InGaZnO4 quenched into the amorphous state at 270 K ps⁻¹, O atom (bonded to 2 In and 1 Zn; to 2 In, 1 Ga and 1 Zn without the defect; 2.49 Å from the defect) at an O vacancy holding one H (charge +1; as H on metal; the missing O was bonded to 1 In and 2 Ga; nearest metals Ga at 1.8 Å, Ga at 2.0 Å, In at 2.5 Å, In at 3.2 Å and Zn at 3.2 Å)
functional: HSE06 on r²SCAN geometries
remark: such values missed their lab check; a learned potential made the glass; includes a lasting rearrangement of the glass
quadrupole coupling C_Q of ¹⁷O: 6.11 MHz